compound, space group, system, theory, remark, result
dissociative electron attachment to gas-phase RuI2(CO)4 producing RuI2(CO)3⁻ and CO, -, -, PBE0-D3(BJ)//ωB97X-D3(BJ), not checked against measurements, thermochemical threshold energy at 0 K -1.59 eV
polar Pca2₁ phase of Hf0.5Zr0.5O2 with 12.5 cat.% Tb and compensating vacancies on 3.12% of O sites, -, "stress-free, one Hf14Zr14Tb4O62 SQS, monodomain, 1 = long axis, 3 = polarization direction with fluorite as the nonpolar reference", HSE, not checked against measurements, elastic constant C11 310 GPa; elastic constant C22 381 GPa; elastic constant C33 384 GPa; elastic constant C23 130 GPa; elastic constant C13 101 GPa; elastic constant C12 132 GPa
the gas-phase dissociative electron attachment e⁻ + Al(iPr) → Al + iPr⁻, -, -, CCSD(T)//ωB97X-D3(BJ), not checked against measurements, thermochemical threshold energy at 0 K 2.82 eV
CuAl2, I4/mcm, substitutional Fe impurity at the Cu site, PBEsol on r2SCAN geometries, -, magnetic moment of Fe 0.0 μB
Si3N4 on the polar faces of GaN, -, N atom (bonded to 2 Si at 1.60 to 1.62 Å with an angle of 144°; 2.8 Å from the defect's centre; 3.5 Å into the amorphous Si3N4 from the interface at the Ga face (0001) of GaN) at an N vacancy (charge -1; 5.1 Å into the amorphous Si3N4 from the interface at the Ga face (0001) of GaN) in a stack, r2SCAN ΔSCF on HSE06 geometries, atoms' shifts narrowly missed their lab check; one small model of the interface; includes a wider rearrangement of the stack, core-level N 1s binding-energy shift (relative to the same atom without the defect) -2.62 eV
Al5Mo, R-3c, -, r2SCAN + SOC + Boltzmann transport, the same calculation in r2SCAN missed its lab check, "electron mean free path at 295 K, as ρλ over the phonon-limited resistivity (along a) 11.1 nm; electron mean free path at 295 K, as ρλ over the phonon-limited resistivity (along c) 9.84 nm; current-weighted electron mean free path at 295 K (along a) 12.0 nm; current-weighted electron mean free path at 295 K (along c) 11.5 nm"
gas-phase reaction [BMe2(OiPr)]2 → 2 BMe2(OiPr), -, -, CCSD(T)//PBE0-D3(BJ), not checked against measurements; the dimer is a loose pair, dissociation enthalpy at 298 K 18.4 kJ/mol
sapphire (Al2O3), -, "C at an interstitial site, total magnetic moment 0 μB for q = +2 and 1 μB for q = +1, metastable configuration at q = +2", DD-r2SCAN, "the same atoms are lower as another defect; one charge is never the lowest (negative U); from an extrapolated curve; such barriers missed their lab check, and real ones can be far lower", classical capture barrier from the configuration-coordinate curves (electron capture at charge +2) 0.01 eV
gas-phase ion-pair formation e⁻ + InMe3(SMe2) → InMe2(SMe2)⁺ + CH3⁻ + e⁻, -, -, PBE0-D3(BJ)//ωB97X-D3(BJ), not checked against measurements, thermochemical threshold energy at 0 K 7.76 eV
RuAl, Pm-3m, "Ta migration by the vacancy mechanism, on Al's site, paired with a vacancy of Al", RPBE on r2SCAN geometries, the same calculation in r2SCAN missed its lab check; the vacancy wasn't relaxed in its final electronic state, activation energy of diffusion at a fixed vacancy concentration 3.80 eV
(O2)_i in amorphous In–Ga–Zn–O (In:Ga:Zn = 1:3:2), -, "cavity-adjacent position occupied in the 0 charge state by spin-triplet O2, both O atoms uncoordinated by metal, ε_F at the CBM, chemical potential taken from O2 gas", DD-PBE0, "a learned potential made the glass; not checked against measurements, and a related check on crystals missed; without dispersion; one site in one model", formation energy (charge 0) 0.97 eV; formation energy (charge -1) -0.11 eV; formation energy (charge -2) -1.78 eV
monoclinic ZrO2, P21/c, "interstitial C, charge +4, C1 symmetry, local vibrational mode: the 3rd highest of 4, mostly of atoms other than the defect's C", r²SCAN, the structure may be metastable in r2SCAN, "share of the mode's kinetic energy (on an O 1.29 Å from the defect's C) 0.36; share of the mode's kinetic energy (on an O 1.28 Å from the defect's C, the higher in share of 2 such) 0.32; share of the mode's kinetic energy (on an O 1.28 Å from the defect's C, the lower in share of 2 such) 0.31"
Si, Fd-3m, "C on Si's site at the perfect 60° dislocation, Burgers vector 1/2⟨110⟩, line along ⟨110⟩, glide plane (111), core structure: glide set, with a 5/7 ring and its core atoms paired along the line, one defect per 15.4 Å of line", r²SCAN, this method missed its lab check; the clean dislocation would itself be charged, "binding energy to the dislocation (positive if they attract, charge 0) 1.33 eV"
gaseous GeMe3Et, -, name: ethyltrimethylgermane, binary-encounter-Bethe (BEB) theory on Hartree-Fock orbitals with an ωB97M-V threshold, not checked against measurements, peak total electron-impact ionization cross section 17.9 Å²; electron energy at the peak of the ionization cross section 71 eV
a-GaZnO (Ga:Zn = 1:2), -, "O atom (bonded to 1 Ga and 3 Zn; 3.85 Å from the defect) at interstitial H (charge +1; as a hydroxyl; nearest metals Zn at 2.3 Å, Zn at 2.4 Å, Ga at 2.5 Å, Zn at 2.5 Å and Zn at 2.6 Å)", r²SCAN, such values missed their lab check; a learned potential made the glass, quadrupole coupling C_Q of ¹⁷O 2.69 MHz; field-gradient asymmetry η 0.77
gas-phase dissociative ionization e⁻ + Si2H5(NiPr2) → SiH3SiH2NCH(CH3)2 + iPr⁺ + 2 e⁻, -, parent molecule: (diisopropylamino)disilane, ωB97M-V//ωB97X-D3(BJ), not checked against measurements, thermochemical threshold energy at 0 K 10.66 eV
intermediate in the aqueous cleavage of the Si-N bond of Si(NHSiH3)3-NH2 (a cluster model of silicon nitride) by HCl, -, "3 further explicit waters, etchant at 1 mol/L, its parts already together, associative path; at this point: adduct", ωB97M-V/SMD//B3LYP-D4, -, Si-N Wiberg bond order (bond to the leaving group) 0.48; intrinsic atomic orbital charge on the central Si 1.62 e; intrinsic atomic orbital charge on the leaving N -0.77 e; Si-Cl Wiberg bond order (new bond) 0.42
InGaZnO4, P2/m, "N–N defect pair (N_O–N_O), ordered cations, ground-state configuration in each charge state", HSE, the spin is unsure; the supercell may bias an open shell's anisotropy; its two charges lie on unlike sites or axes; not checked against measurements, transition level above the valence band top at a hydrostatic volume change of -1.5% (+2/+1) 1.925 eV; transition level above the valence band top at -2% biaxial strain in the (001) plane (+2/+1) 1.953 eV; transition level above the valence band top at -1% strain under uniaxial stress along [100] (+2/+1) 2.081 eV; transition level above the valence band top at +1% strain under uniaxial stress along [100] (+2/+1) 2.053 eV
gaseous SiMe2Cl, -, name: chlorodimethylsilicon, ωB97M-V//ωB97X-D3(BJ), -, Si 3p share of the orbital emptied by vertical ionization 54 %; Si 3s share of the orbital emptied by vertical ionization 15 %; Cl 3p share of the orbital emptied by vertical ionization 11 %; C 2p share of the orbital emptied by vertical ionization 8 %; H 1s share of the orbital emptied by vertical ionization 7 %; root-mean-square radius of the orbital emptied by vertical ionization 1.8 Å
a-InZnO (In:Zn = 5:1), -, "In atom (with a share of the trapped electrons; neighbours O at 2.19, 2.24, 2.27, 2.29 and 2.40 Å; nearest metal In at 2.99 Å; 2.01 Å from the defect) at an O vacancy (charge 0; the missing O was bonded to 4 In; nearest metals In at 1.8 Å, In at 2.0 Å, In at 2.8 Å, In at 2.8 Å and In at 3.7 Å)", r²SCAN, a learned potential made the glass; the structure isn't a minimum in HSE06; it may ionize in a larger cell; includes a lasting rearrangement of the glass, gain of s electrons in the atom's sphere (relative to the same atom without the defect) 0.10
"amorphous mixed oxide of indium, gallium and zinc in the atomic proportions 3:1:1", -, "In atom (bonded to 6 O at 2.11 to 2.37 Å), defect-free, melt-quenched sample 3", LAK on r2SCAN geometries, "such values missed their lab check, which had only other elements; a learned potential made the glass", quadrupole coupling C_Q of ¹¹⁵In 210 MHz
"Y-substituted Al0.75Sc0.25N in the layered hexagonal phase, kept flat, with Y at 16.7% cation-site occupancy", -, "0% biaxial strain relative to the wurtzite phase's (0001) plane, one Al28Sc12Y8N48 SQS cell", r²SCAN, not checked against measurements, lattice constant a 3.354 Å; lattice constant c 4.685 Å
OH-terminated α-cristobalite SiO2(101) with 4.9 single Si-OH groups per nm², -, "band of the O-H stretch of OH bonded to Si (the higher in wavenumber of 2 such; one mode per cell) at the reacting site before the step O-SiH2I* + H2O → O-SiH2(OH)* + HI (earlier: SiH2I2 binds at O-H and loses I as HI), supercell cross-section 1.6 nm²", r2SCAN+rVV10, not checked against measurements, "infrared intensity (per cell, field normal to the surface) 38 km/mol"
"F-covered monoclinic HfO2(-111), 18.3 F atoms/nm²", -, "ligand transfer F* + In(CH3)3 → CH3* + InF(CH3)2, which hands CH3 to a top Hf atom (originally bonded to 5 F and 3 O), 1.31 nm^2 surface supercell", r2SCAN+rVV10, "the starting site has a lower form; the surface is metastable, as it has a lower form", Bader charge of the reacting Hf atom at the transition state 2.79 e; Bader charge of the reacting F atom at the transition state -0.74 e; Bader charge of the reacting In atom at the transition state 1.37 e; Bader charge of the reacting C atom at the transition state -0.53 e
(O2)_i in amorphous In–Ga–Zn–O (In:Ga:Zn = 2:1:2), -, "charge 0, as a triplet O2 molecule, with O bonded to In at 2.57 Å, and O bonded to no metal", r²SCAN, a learned potential made the glass, "O-O bond length 1.219 Å; highest harmonic wavenumber of the defect's atoms, with the host held 1461 cm-1; mean Bader charge of that O -0.11 e"
bixbyite In2O3, -, "substitutional Ni impurity at the In site, In sublattice position coordinated by 6 O atoms, mean separation 2.18 Å, total spin magnetization 0 μB (charge state +1), 1 μB (charge state 0)", DD-r2SCAN, "a lower electronic state was found; such barriers missed their lab check, and real ones can be far lower", Marcus capture barrier (electron capture at charge +1) 0.27 eV
"amorphous mixed oxide of indium, gallium and zinc in the atomic proportions 1:2:1", -, "Ga atom (bonded to 5 O; 3.94 Å from the defect) at interstitial H (charge -1; as H on metal; nearest metals Zn at 1.7 Å, In at 2.0 Å, In at 2.6 Å, Zn at 3.0 Å and Ga at 3.1 Å)", r²SCAN, such values missed their lab check; a learned potential made the glass; usually not the lowest form at this charge, quadrupole coupling C_Q of ⁷¹Ga -24.6 MHz; field-gradient asymmetry η 0.68
"amorphous mixed oxide of indium, gallium and zinc in the atomic proportions 4:2:3", -, "In atom (bonded to 4 O and 1 H; to 5 O without the defect; 2.05 Å from the defect) at an O vacancy holding one H (charge +1; as H on metal; the missing O was bonded to 2 In and 2 Zn; nearest metals Zn at 1.8 Å, Zn at 1.9 Å, In at 2.0 Å, In at 2.6 Å and In at 3.7 Å)", LAK on r2SCAN geometries, "such values missed their lab check, which had only other elements; a learned potential made the glass; the sign means little, as η is near 1", quadrupole coupling C_Q of ¹¹⁵In -331 MHz
"amorphous mixed oxide of indium, gallium and zinc in the atomic proportions 1:1:2", -, "O atom (bonded to 1 In, 1 Ga and 1 Zn at 1.87 to 2.10 Å), defect-free, melt-quenched sample 6", LAK on r2SCAN geometries, "such values missed their lab check; a learned potential made the glass; the sign means little, as η is near 1", quadrupole coupling C_Q of ¹⁷O -4.17 MHz
"AlN(0001), with three F for every four top Al atoms", -, "surface Al atom (bonded to 3 N, and to Cl of the adsorbate; 1.8 Å below the adsorbate-free surface's top heavy atom) beside reacted SiCl4 (split into Cl3Si (on F) and Cl (on Al)), coverage 1.00 per nm²", r2SCAN+rVV10, the slab has an unscreened polarization field; other products may be lower, shortest bond length Al-N 1.87 Å; longest bond length Al-N 1.90 Å; bond length Al-Cl (to the adsorbate) 2.30 Å
chlorine incorporated in place of oxygen in an amorphous In-Ga-O network (In-to-Ga ratio of 3 to 1), -, O site originally coordinated by two Ga at 1.89 and 1.98 Å and two In at 2.15 and 2.45 Å, DD-PBE0, "a learned potential made the glass; not checked against measurements; one site in one model; the ion has left its site, so it's more like an interstitial near a neutral vacancy; includes a lasting rearrangement of the glass", transition level below conduction band (+1/-1) -1.29 eV
(001) SrTiO3/LaAlO3 perovskite SL, -, "P4bm phase, stress-free 3/1 cation-layer sequence, a ≤ b along the pseudocubic axes", LDA, not checked against measurements; omits the quantum motion that keeps real SrTiO3 non-polar, mean polar displacement of Ti along a 0.000 Å; mean polar displacement of Ti along b 0.000 Å; mean polar displacement of Ti along c 0.065 Å; ionic polarization from formal charges 5.6 μC/cm²